Calculated properties

CSi3 (P-4m2) | AM05 | volume per atom: 14.7 Å3/atom
Ti6SiSb (P-6m2), at 7.5 GPa | DFT-r2SCAN | density of states within about 0.2 eV of the Fermi energy: 0.993 states/eV per atom
zirconium trisulphide (P2_1/m), on the lattice of ZrSe3 | DFT-HSE06 | calculated bandgap: 2.16 eV [observed: unstrained ZrS3 (ZrSe3 type, P21/m): optical gap 2.2 eV (optical absorption)]
indium(II) telluride (P6_3/mmc), -1.2% biaxial strain in the (0001) plane | PBE+D3(BJ) | lowest zone-center optical phonon frequency (negative if imaginary): 17.59 cm^-1
CdZnTe2 (P-4m2) | AM05 (remark: without LO-TO splitting) | highest-frequency Γ mode without LO–TO splitting: 176 cm^-1
MgZn2O3 (Cm), -0.8% biaxial strain in the (001) plane | rigid-ion Morse (force field) | volume per atom: 11.7 Å3/atom
Ga2SbAs (P3m1) | DFT-PBE (remark: without LO-TO splitting) | highest-frequency Γ mode without LO–TO splitting: 239 cm^-1
W4S3Se5 (P3m1), +1% biaxial strain in the (0001) plane | r²SCAN+D3(BJ) | volume per atom: 19.8 Å3/atom